Simulation summary

According to DD-PBE0 on HSE06 geometries, Co on the Si site in 4H-silicon carbide (4H polytype, charge -2, spin 3/2, on the hexagonal site of Si, about C3v symmetry, nucleus: C with 4 Si at 1.87 to 1.90 Å, 4.77 Å from the atom with the most spin, mean of 9 alike) has a ¹³C Fermi contact term a of 2.75 MHz, an axial component b of the carbon-13 hyperfine tensor (A∥ = a + 2b) of 0.47 MHz and a local spin population from Voronoi analysis of 0.010 electrons.